Computed values

Formula & Symmetry & Functional & Remark & net magnetization [μB per atom] \\
\hline
AlB2Ta2 & Pmmn, #59 & DFT (r2SCAN) & - & 0.0 \\
Ba2AgBi & Fm-3m & r²SCAN+rVV10 & - & 0.0 \\
B3InTa3 & Imma, #74 & DFT (r2SCAN) & - & 0.0 \\
O2PTh2 & P-3m1, #164 & DFT (r2SCAN) & - & 0.2 \\
AgBrCsKSe & Cmc21, #36 & r²SCAN+rVV10 & - & 0.0 \\
SeZr3 & P4/nmm, #129 & DFT (r2SCAN) & - & 0.0 \\
CoAsP & Pbca & DFT (r2SCAN) & - & 0.0 \\
GaMo3Si5 & C2, #5 & DFT (r2SCAN) & - & 0.0 \\
Ge4IrNi3 & P21/m, #11 & DFT (r2SCAN) & - & 0.0 \\
Ba4TcO6 & I4/mmm & DFT (r2SCAN) & - & 0.0 \\
CaMgO8W2 & P-4n2, #118 & PBE0 & - & 0.0 \\
RhSnSr2 & Amm2, #38 & DFT (r2SCAN) & - & 0.0 \\
HfLu14O48RhW8 & P2, #3 & DFT (r2SCAN) & the magnetic order is undecided & 0.0 \\
GaWO3(OH)3 & P63 & r²SCAN+rVV10 & - & 0.0 \\
Fe3Mn2Sb4 & P42/m, #84 & DFT (r2SCAN) & - & 1.6 \\
Ni2PtIrO8 & Cmmm & r²SCAN+U & the magnetic order is undecided & 0.3 \\
Er3Zn4Si4 & C2/m & DFT (PBEsol) & 4f moments left out & 0.0 \\
AuPt7Zr2 & C2/m, #12 & DFT (r2SCAN) & - & 0.0 \\
Li11Nb3O17W & Cm, #8 & hybrid DFT (HSE06) & - & 0.0 \\
ISeTa & C2/m, #12 & vdW-DF-cx & - & 0.0 \\
thorium molybdate (ThMo2O8) & P21/c, #14 & DFT (r2SCAN) & - & 0.0 \\
As3Ge2Sn & C2/m, #12 & r²SCAN+rVV10 & - & 0.0 \\
CdMg2Sb2 & Ibca, #73 & r²SCANh & - & 0.0 \\
Ag2CdS2Se2Si & C2, #5 & DFT (r2SCAN) & - & 0.0 \\
AlHfIr4NaSi2 & P4/mmm, #123 & DFT (r2SCAN) & - & 0.0 \\
Ga4IrRa & Pmma, #51 & DFT (r2SCAN) & - & 0.0 \\
Al2MgN2 & P63/mmc, #194 & DFT (r2SCAN) & - & 0.0 \\
BaCu4Se3 & P4/mmm, #123 & DFT (r2SCAN) & - & 0.0 \\
ReS8TaW2 & Cm, #8 & vdW-DF3-opt2 & - & 0.0 \\
Mg3Ni5Pt & P6322 & DFT (r2SCAN) & the magnetic order is undecided & 0.2 \\
AlGaMo & Cmcm, #63 & hybrid DFT (HSE06) & - & 0.0 \\
CaGeRu & P4/nmm, #129 & DFT (r2SCAN) & - & 0.0 \\